DFT results

monoclinic intermetallic Hf2Ni3Cu4 (C2/m, no. 12), point defect Sc_Hf, substitution level 1/8
functional: EV93
electronic DOS in a window of about ±0.4 eV centered on the Fermi energy: 0.547 states/eV per atom

tetragonal sodium zinc gallium oxide NaZn2GaO4 (I-42m, no. 121)
functional: MACE-MPA-0+D3(BJ) (machine-learned potential)
elastic constant C44: 54.63 GPa
maximum phonon frequency at Γ (simulation cell): 613.8 1/cm
Poisson's ratio (Voigt–Reuss–Hill average): 0.366
longitudinal wave speed c_L in a polycrystal: 5.565 km s⁻¹
polycrystalline transverse sound velocity: 2.559 km s⁻¹
Debye temperature Θ_D from the average sound velocity: 369.4 K

monoclinic intermetallic YbAu4 (C2/m, no. 12)
functional: r²SCAN+D4
remark: doubtful: the average over energy may be far from the value at the Fermi level itself, and can even change the other way
electronic DOS in a window of about ±0.4 eV centered on the Fermi energy: 3.075 states/eV per atom

RhBi2 (P21/c), (010) surface, 6.8 Å film
functional: PBEsol
EA: 4.11 eV

hexagonal intermetallic RhCo4 (P-6m2, no. 187), point defect Zn_Co (site 4 of 5), 4.17% Zn doping
functional: PBEsol
electronic DOS in a window of about ±0.4 eV centered on the Fermi energy: 1.105 states/eV per atom
near-E_F spin polarization: -27.48 %
total magnetization of the cell: 40.42 μ_B
maximum spin magnetic moment on a single atom: 1.852 μ_B

tetragonal ordered Ga0.6Al0.4As0.4Sb0.6 (I-4m2, no. 119), (100) slab, t_film = 8.4 Å
functional: MACE-MPA-0 (machine-learned potential)
remark: doubtful: the cells may differ in a second way, such as a distortion that only some of them made, so their differences needn't come from the stated change
specific surface energy: 0.48 J m⁻²

orthorhombic TiBa2S3Se (Immm, no. 71), (010) slab, t_film = 9.8 Å
functional: PET-OMat-S (machine-learned potential)
specific surface energy: 0.30 J m⁻²

TaPtZn2 (P4mm)
functional: PBEsol
ΔE_f: -0.33 eV/atom

tetragonal lanthanum rhodium germanide La8RhGe5 (I-4, no. 82), point defect Rh_La[0] (9-fold site), 28-atom supercell
functional: r²SCAN+SOC
electronic DOS in a window of about ±0.4 eV centered on the Fermi energy: 0.561 states/eV per atom

columbite-type stannic oxide, point defect Y_Sn, substitution level 1/8
functional: r2SCAN
ΔE_sub: -2.51 eV

damiaoite (In2Pt), point defect Si_In, substitution level 1/16
functional: SG4
electronic DOS in a window of about ±0.4 eV centered on the Fermi energy: 0.407 states/eV per atom

tetragonal intermetallic Pd3Au12In (P4/mmm, no. 123), point defect Fe_Pd (site 1 of 2), substitution level 1/6
functional: r2SCAN
ΔE_sub: 0.95 eV